Calculated properties

Compound, Space group, System, Functional, Remark, Result
CaB4O7, "Cmcm, #63", -, DFT (PBEsol), -, volume 8 Å^3/atom
Au8Ba2Bi3Sb, "Pm, #6", -, vdW-DF3-opt2, -, density of electronic states g(E) within roughly 0.4 eV on either side of the Fermi level 0.313 states/eV per atom
FePO4, "C2, #5", -, HSE06 hybrid DFT, -, calculated band gap 4.3 eV
HgCdSTe, "R3m, #160", -2% biaxial strain parallel to (0001), r2SCAN meta-GGA, -, lattice strain perpendicular to the (0001) planes 1.722 %
MgCdZn4O6, "P3, #143", -, MACE-MPA-0 (machine-learned potential), -, enthalpy of formation -1.7 eV atom⁻¹
AgAuGa8, "C222, #21", -, r2SCAN meta-GGA, -, reflectance R at λ = 589 nm 79.46 %; optical constant n at 589 nm 2.336; absorption index k at 589 nm 5.862; optical constant n at 193 nm 0.554; absorption index k at 193 nm 1.894
Y2NiPdAs2, "Pmc21, #26", +1.6% [010] uniaxial strain, HSE06 hybrid DFT, -, density of electronic states g(E) within roughly 0.4 eV on either side of the Fermi level 0.240 states/eV per atom
MgHg5S2Te4, "P3m1, #156", -1.2% biaxial strain parallel to (0001), r2SCAN meta-GGA, -, lattice strain perpendicular to the (0001) planes 1.000 %
FeCo3B4, "Pm, #6", -, PBEsol+DMFT, -, largest persistent d-electron local moment in the paramagnet 0.551 μ_B; largest equal-time local magnetic moment of any d shell 1.763 μ_B; quasiparticle mass renormalization 1.599
ErZrCo2, "Amm2, #38", -, MACE-MPA-0 (machine-learned potential), without LO-TO splitting, highest phonon wavenumber at q = 0 (without LO–TO splitting) 200 cm⁻¹
Zr4AlSiC2, "P-6m2, #187", -, RPA@r2SCAN, -, enthalpy of formation -0.8 eV atom⁻¹
Mo3InC2, P63/mmc, -, AM05, doubtful: it includes the strain energy of another functional's geometry, enthalpy of formation 0.0 eV atom⁻¹